DFT-r2SCAN predicts that Cs$_{2}$Rb$_{5}$Au$_{3}$O$_{2}$ (I4/mmm) has a ΔE$_{f}$ of -0.71 eV/atom.
DFT-r2SCAN predicts that SrRuSn3 (I4mm) has a ΔE$_{f}$ of -0.37 eV/atom.
r2SCAN+rVV10 predicts that Ce<sub>2</sub>Rb<sub>3</sub>Se<sub>6</sub>U (C2/m) has a ΔE$_{f}$ of -1.89 eV/atom.
DFT-r2SCAN predicts that La$_{2}$MgCu$_{3}$Ge$_{4}$ (P$\bar{4}$m2) has a ΔE$_{f}$ of -0.58 eV/atom.
DFT-r2SCAN gives RbLiTlF$_{5}$ (C2/c) a ΔE$_{f}$ of -2.56 eV/atom.
DFT-r2SCAN gives 8H perovskite NaBa$_{4}$Ru$_{3}$O$_{12}$ a ΔE$_{f}$ of -2.14 eV/atom.
r2SCAN+rVV10 gives NH4TlCl4 (I41/a) a ΔE$_{f}$ of -0.80 eV/atom.
r2SCAN+rVV10 gives Gd4GeI6 (C2/c) a ΔE$_{f}$ of -1.47 eV/atom.
DFT-r2SCAN predicts that ScHfIn (I4mm) has a ΔE$_{f}$ of -0.30 eV/atom.
DFT-r2SCAN gives Pt$_{2}$AgIn (P4/mmm) a ΔE$_{f}$ of -0.37 eV/atom.
r2SCAN+rVV10 predicts that Ba$_{2}$AuPaTe$_{5}$ (Cmc2$_{1}$) has a ΔE$_{f}$ of -1.33 eV/atom.
DFT-r2SCAN predicts that MoFeNiPt (I-4m2) has a ΔE$_{f}$ of -0.12 eV/atom.